Simulation summary

With PET-MAD-S 1.6 (machine-learned potential), we obtain for monoclinic Sb<sub>4</sub>As<sub>2</sub>PNF<sub>2</sub> [Cm] (remark: doubtful: the cell and its end members may not have kept one structure) a ΔE<sub>mix</sub> vs. C2/m Sb<sub>2</sub>AsPF and C2/m Sb<sub>2</sub>AsNF of 30.75 meV atom⁻¹.